Computed values

[transition-state theory on rev-vdW-DF2//r2SCAN+rVV10] amorphous SiO2 with 4.1 OH per nm², reaction (O)2Sn(NMe2)2* + H2O → (O)2Sn(NMe2)(OH)* + HNMe2 (co-reactant's ligand exchange; following O-H* + Sn(NMe2)4 → O-Sn(NMe2)3* + HNMe2 and then O-H* + O-Sn(NMe2)3* → (O)2Sn(NMe2)2* + HNMe2; the grafted Sn is bonded to two O of the surface), 1.45 nm² cell (remark: r2SCAN+rVV10 missed its lab check on barriers; one patch of a glass that a learned potential made; the products lie above the transition state): log10 of the first-order rate constant in s⁻¹ for barrier crossing from the adsorbed state at 300 °C = 9.7, log10 of the first-order rate constant in s⁻¹ for barrier crossing from the adsorbed state at 400 °C = 10.2